Calculated properties

Calculations on Pd12Al3Cd [Im-3m, #229] with mBEEF (remark: doubtful: the cell and its end members may not have kept one structure) yield an energy relative to the composition-weighted average of Pd3Cd and Pd3Al in their Pm-3m forms of 7.143 meV atom⁻¹. Calculations on Pd6AlCd [P4/mmm] with LAK (remark: doubtful: it includes the strain energy of another functional's geometry) yield an energy relative to the composition-weighted average of Pd3Cd and Pd3Al in their Pm-3m forms of 1.517 meV atom⁻¹.